DFT results

When Mg2PAs3 (Cmc21) is calculated with DFT-r2SCAN, the bulk elastic modulus is 56 GPa.

We ran PET-OMat-S (machine-learned potential) on Mg2NiCu3 (R-3m) and found that its formation energy is -0.17 eV per atom.

When SnGePb4 (P-3m1) is calculated with MS1, the V/N is 37.0 Å3/atom.

We ran mBEEF on ZnAuSr2 (P21/m) (remark: doubtful: it includes the strain energy of another functional's geometry) and found that its formation energy is -0.55 eV per atom.

When Al7Cu5 (Amm2) is calculated with HSE12, the average DOS within approximately ±0.4 eV of the Fermi level is 0.250 states/eV per atom.

When Fe2CoMn (P4/mmm) is calculated with MEAM (force field), the V/N is 11.8 Å3/atom.

When BeFe2Si (Fm-3m) (on the lattice of CoFe2Si) is calculated with PBEsol+SOC, the average DOS within approximately ±0.2 eV of the Fermi level is 0.999 states/eV per atom, the maximum spin magnetic moment on a single atom is 0.646 μ_B and the maximum on-site orbital magnetic moment (absolute value) is 0.035 μ_B.

When GaAuSe2 (Ibam) is calculated with r2SCAN+D3(BJ), the theoretical density is 7.685 g cm⁻³, the mean nearest-neighbour (NN) spacing is 2.523 Å, the a is 6.024 Å, the lattice parameter b is 10.32 Å, the c-axis lattice parameter is 5.902 Å and the average Au-site bond length (8 nearest neighbors) is 2.871 Å.

We ran DFT-PBEsol on Au3Y4Sb (I4/mmm) (at the lattice parameters of Ca4Au3Sb) and found that its mean nearest-neighbour (NN) spacing is 3.059 Å and its average Y-site bond length (14 nearest neighbors) is 3.353 Å.

We ran DFT-r2SCAN on InAuGeSe4 (I-4) and found that its calculated minimum direct band gap is 0.865 eV.

We ran DFT-PBEsol on CdEu2AsSb (Cmc21) and found that its electron spin polarization in an energy window around EF is 97.53 % and its maximum spin magnetic moment on a single atom is 6.597 μ_B.

When C3H9ClSi (P21/m) is calculated with HSE06+BSE, the binding energy Eb of the lowest-energy direct exciton is 1.515 eV, the lowest bright exciton energy is 6.139 eV and the 589 nm refractive index with excitonic contributions included is 1.647.